Simulation summary

crystal, method, remark, result
amorphous 52In₂O₃-48Ga₂O₃ (mol%), r2SCAN+rVV10, a learned potential made the glass, volumetric mass density 6.18 g/cm^3
a-Ge₉Se₇₅S₁₆, r2SCAN+rVV10, a learned potential made the glass, volumetric mass density 3.89 g/cm^3
amorphous Sn60Mg29Zn11 oxide, r2SCAN+rVV10, a learned potential made the glass, mass per unit volume 5.772 g/cm^3; E 132.589 GPa; cation coordination number (mean) 5.487; mean bond length 2.059 Å; ΔE_form -2.012 eV per atom
amorphous Fe₅₇B₂₀Hf₁₃Co₁₀ alloy, DFT (r2SCAN), a learned potential made the glass, volumetric mass density 9.03 g/cm^3
a-Si₀.₈₈Zr₀.₁₂O₀.₃₁₇N₁.₁₂₂, r2SCAN+rVV10, a learned potential made the glass, volumetric mass density 3.38 g/cm^3
amorphous 60.4HfO₂-15.7Al₂O₃-10.1La₂O₃-13.8TiO₂ (mol%), r2SCAN+rVV10, a learned potential made the glass, volumetric mass density 6.88 g/cm^3
amorphous 86.9Ta₂O₅-13.1GeO₂ (mol%), r2SCAN+rVV10, a learned potential made the glass, mass per unit volume 7.319 g/cm^3; E 98.148 GPa; cation coordination number (mean) 5.589; mean bond length 1.947 Å; ΔE_form -2.944 eV per atom
a-Sb₁₂Ge₁₁Se₇₇, r2SCAN+rVV10, a learned potential made the glass, mass per unit volume 4.521 g/cm^3; E 14.166 GPa; mean coordination number ⟨r⟩ 2.370; mean bond length 2.456 Å; ΔE_form -0.084 eV per atom
amorphous 77.8SiO₂-11.1Sc₂O₃-11.1TiO₂ (mol%), a learned potential, -, density (d) 2.476 g/cm^3; total atomic number density 67.728 atoms/nm³; mean coordination number (CN) of cations 4.327
amorphous Fe₇₃B₁₇Nb₁₀ alloy, DFT (r2SCAN), a learned potential made the glass, mass per unit volume 7.562 g/cm^3; mean coordination number ⟨r⟩ 12.295; mean bond length 2.531 Å; ΔE_form 0.039 eV per atom
amorphous 60.1TiO₂-25.2Nb₂O₅-14.7Ta₂O₅ (mol%), r2SCAN+rVV10, a learned potential made the glass, volumetric mass density 5.07 g/cm^3
amorphous In51Zn37Ga12 oxide, r2SCAN+rVV10, a learned potential made the glass, mass per unit volume 6.345 g/cm^3; E 104.119 GPa; cation coordination number (mean) 5.008; mean bond length 2.082 Å; ΔE_form -1.727 eV per atom
amorphous W₆₉Y₃₁ alloy, DFT (r2SCAN), a learned potential made the glass, mass per unit volume 12.256 g/cm^3; mean coordination number ⟨r⟩ 12.417; mean bond length 3.084 Å; ΔE_form 0.451 eV per atom
amorphous Fe55B25Co20, DFT (r2SCAN), a learned potential made the glass, volumetric mass density 7.49 g/cm^3
amorphous 50B₂O₃-19.5La₂O₃-30.5TiO₂ (mol%), r2SCAN+rVV10, a learned potential made the glass, mass per unit volume 3.941 g/cm^3; E 79.367 GPa; cation coordination number (mean) 4.739; mean bond length 1.971 Å; ΔE_form -3.027 eV per atom
amorphous Co₇₅B₁₉C₆ alloy, DFT (r2SCAN), a learned potential made the glass, mass per unit volume 8.222 g/cm^3; mean coordination number ⟨r⟩ 11.825; mean bond length 2.378 Å; ΔE_form 0.093 eV per atom
amorphous 39TiO₂-37SiO₂-24HfO₂ (mol%), r2SCAN+rVV10, a learned potential made the glass, mass per unit volume 4.585 g/cm^3; E 99.606 GPa; cation coordination number (mean) 5.010; mean bond length 1.883 Å; ΔE_form -3.245 eV per atom
amorphous 84.4SiO₂-11.6Al₂O₃-4Ta₂O₅ (mol%), a learned potential, -, density (d) 2.606 g/cm^3; total atomic number density 66.289 atoms/nm³; mean coordination number (CN) of cations 4.072
a-As₁₇Sb₁₃Se₄₄Te₂₆, r2SCAN+rVV10, a learned potential made the glass, volumetric mass density 5.11 g/cm^3
amorphous 64.9HfO₂-13.5Y₂O₃-11.5Al₂O₃-10.1La₂O₃ (mol%), r2SCAN+rVV10, a learned potential made the glass, volumetric mass density 7.30 g/cm^3
a-As₃₄In₆Se₆₀, r2SCAN+rVV10, a learned potential made the glass, volumetric mass density 4.56 g/cm^3
amorphous 21.2In₂O₃-37SnO₂-15.8Ga₂O₃-26ZnO (mol%), r2SCAN+rVV10, a learned potential made the glass, volumetric mass density 6.32 g/cm^3
amorphous 61.3Al₂O₃-27.4Sc₂O₃-11.3SiO₂ (mol%), a learned potential, -, density (d) 3.140 g/cm^3; total atomic number density 84.311 atoms/nm³; mean coordination number (CN) of cations 4.808
a-Si₀.₆₉Sr₀.₃₁O₀.₅₂N₀.₇₈, r2SCAN+rVV10, a learned potential made the glass, mass per unit volume 3.497 g/cm^3; E 122.358 GPa; cation coordination number (mean) 4.912; mean bond length 2.138 Å; ΔE_form -1.960 eV per atom
amorphous 34.2Ta₂O₅-65.8SiO₂ (mol%), r2SCAN+rVV10, a learned potential made the glass, mass per unit volume 4.941 g/cm^3; E 72.484 GPa; cation coordination number (mean) 4.665; mean bond length 1.801 Å; ΔE_form -2.985 eV per atom
amorphous Sb17Ga7Se60.8Te15.2, a learned potential, -, density (d) 5.039 g/cm^3; total atomic number density 32.632 atoms/nm³
amorphous 33.3In₂O₃-66.7SnO₂ (mol%), r2SCAN+rVV10, a learned potential made the glass, volumetric mass density 6.79 g/cm^3
amorphous 48.1Ga₂O₃-51.9ZnO (mol%), r2SCAN+rVV10, a learned potential made the glass, mass per unit volume 5.271 g/cm^3; E 101.008 GPa; cation coordination number (mean) 4.322; mean bond length 1.909 Å; ΔE_form -1.868 eV per atom
amorphous Co65B35, DFT (r2SCAN), a learned potential made the glass, mass per unit volume 7.928 g/cm^3; mean coordination number ⟨r⟩ 11.86; mean bond length 2.325 Å; ΔE_form -0.035 eV per atom
amorphous 50TiO₂-36.4HfO₂-13.6Y₂O₃ (mol%), r2SCAN+rVV10, a learned potential made the glass, volumetric mass density 6.17 g/cm^3
amorphous 69.1ZnO-17.6In₂O₃-9.7MgO-3.6Ga₂O₃ (mol%), r2SCAN+rVV10, a learned potential made the glass, mass per unit volume 5.862 g/cm^3; E 104.028 GPa; cation coordination number (mean) 4.646; mean bond length 2.042 Å; ΔE_form -1.740 eV per atom
a-Si₂₃Se₇₇, r2SCAN+rVV10, a learned potential made the glass, mass per unit volume 3.573 g/cm^3; E 11.114 GPa; mean coordination number ⟨r⟩ 2.463; mean bond length 2.306 Å; ΔE_form -0.253 eV per atom